Calculations on the (100) surface plane of tetragonal Fe1 Ge1 Rh2 (space group I4/mmm, #139) (t_film = 5.9 Å) with PBEsol yield a work function of 4.7 eV.

Calculations on the (11-20) surface of Ir7Rh2 (space group P-31m) (7.0 Å film) with r2SCAN+D3(BJ)+SOC yield a work function of 5.2 eV.

With HSE06, we obtain for a (110) film of Pd8Te (about 12 Å thick, with Cu for the outermost Pd) a work function of 4.1 eV.

Calculations on the (001) surface plane of monoclinic Mn2 S4 V1 (space group C2/m, #12) (t_film = 10.4 Å) with r²SCAN (remark: doubtful) yield a work function of 5.2 eV.

Calculations on the (100) surface plane of tetragonal In1 Lu2 Ni2 (space group P4/mbm, #127) (t_film = 10.8 Å) with optB88-vdW yield a work function of 3.3 eV.

Calculations on the (110) surface plane of cubic Co1 Hf1 Ru1 Zr1 (space group F4̄3m, #216) (t_film = 9.0 Å) with EV93 (remark: doubtful) yield a work function of 3.6 eV.

With SCAN, we obtain for the (100) surface of SrMgGe (space group Pnma) (15.5 Å film) a work function of 4.2 eV.

Calculations on the (110) surface plane of cubic Mo1 Nb1 W2 (space group Fm3̄m, #225) (t_film = 6.7 Å) with SOGGA yield a work function of 4.7 eV.

With HSE06, we obtain for the (001) surface plane of monoclinic Al2 Ge1 La8 (space group C2/m, #12) (t_film = 20.1 Å) a work function of 2.7 eV.

Calculations on the (010) surface plane of orthorhombic C1 Y3 (space group Immm, #71) (t_film = 9.9 Å) with r²SCAN yield a work function of 2.7 eV.

Calculations on the (100) surface plane of monoclinic Fe2 Ir1 (space group C2/m, #12) (t_film = 8.3 Å) with HISS yield a work function of 4.1 eV.

With LDA, we obtain for the (0001) surface plane of hexagonal Ba3 C3 Ir1 N3 (space group P6₃/m, #176) (t_film = 8.6 Å) a work function of 1.4 eV.

With r2SCAN+SOC, we obtain for the (110) surface plane of tetragonal Ca1 Pt2 Y1 (space group P4/mmm, #123) (t_film = 7.3 Å) a work function of 3.3 eV.

With vdW-DF3-opt1, we obtain for the (112̄0) surface plane of trigonal C2 In2 Ta1 Ti3 (space group P3m1, #156) (t_film = 6.2 Å) a work function of 3.8 eV.

With TPSS, we obtain for the (100) surface plane of tetragonal Cd1 Pb4 S3 Se2 (space group I4mm, #107) (t_film = 6.3 Å) (remark: doubtful) a work function of 4.2 eV.

Calculations on the (100) surface plane of monoclinic Ba5 Mg1 (space group C2/m, #12) (t_film = 13.6 Å) with r²SCAN yield a work function of 2.4 eV.

With PBEsol, we obtain for the (112̄0) surface plane of trigonal Co2 Cu1 Ni1 (space group P3m1, #156) (t_film = 7.4 Å) a work function of 4.5 eV.

Calculations on the (11-20) surface of AuSn2Sb (space group R3m) (4.1 Å film) with BEEF-vdW yield a work function of 4.8 eV.

Calculations on the (100) surface plane of monoclinic F6 H1 Hg1 Li2 (space group C2/m, #12) (t_film = 5.6 Å) with HSE03+SOC yield a work function of 8.2 eV.

Calculations on the (10-10) surface of LaPdGa (space group P-62m) (6.2 Å film) with HSE06 yield a work function of 2.3 eV.

With PBEsol, we obtain for the (010) surface plane of orthorhombic Ag2 Pd3 Sn1 (space group Cmmm, #65) (t_film = 12.3 Å) a work function of 4.6 eV.

With PBEsol, we obtain for the (112̄0) surface plane of rhombohedral Ag2 Ba1 In4 Rh1 (space group R3̄m, #166) (t_film = 9.2 Å) a work function of 3.7 eV.

Calculations on the (110) surface plane of cubic Ag1 In1 Ir1 Mg1 (space group F4̄3m, #216) (t_film = 6.8 Å) with LDA yield a work function of 4.6 eV.

With PBEsol, we obtain for the (010) surface plane of monoclinic Nb1 Ta3 V1 (space group C2/m, #12) (t_film = 9.1 Å) a work function of 4.8 eV.